When the reaction Zn(C2H5)2(g) → ZnC2H5* + C2H5* (dissociative adsorption; ZnC2H5 goes to the Sb atom and C2H5 to the In atom) at two bonded surface atoms (bare In and bare Sb) on clean InSb(110) (1.80 nm² cell) is calculated with r²SCAN+rVV10, the Bader net atomic charge on the reacting Sb atom, transition state is -0.62 e, the Bader net atomic charge on the reacting In atom, transition state is 0.60 e, the Bader net atomic charge on the reacting Zn atom, transition state is 0.69 e and the Bader net atomic charge on the reacting C atom, transition state is -0.37 e.